First-principles data

low-density a-InGaZnO4 model with ρ = 5.24 g·cm⁻³, O atom (bonded to 2 In and 1 Zn; 3.59 Å from the defect) at an O vacancy holding one H (charge +1; as H on metal; the missing O was bonded to 1 In and 2 Zn; nearest metals In at 1.9 Å, Zn at 2.2 Å, Zn at 2.3 Å, Zn at 3.3 Å and In at 4.1 Å)
functional: r²SCAN
remark: such values missed their lab check; a learned potential made the glass; includes a lasting rearrangement of the glass
¹⁷O NMR quadrupolar coupling parameter C_Q: 2.47 MHz
quadrupolar asymmetry parameter η_Q: 0.63